Simulation summary

Crystal, Symmetry, Theory, Minimum optical phonon frequency ω_min at the Γ point (imaginary modes negative) [cm^-1]
BiSbSe3, Cc, DFT (PBE), 33.14